DFT results

With DFT-r2SCAN, we obtain for the (1 0 0) face of weberite-type Ba<sub>2</sub>U<sub>2</sub>O<sub>7</sub> (remark: may be polar) an E<sub>surf</sub> of 1.0 J/m2.

With DFT-r2SCAN, we obtain for the (1 0 7) face of orthorhombic Ba<sub>3</sub>Sr<sub>4</sub>O<sub>7</sub> [Immm] an E<sub>surf</sub> of 0.5 J/m2.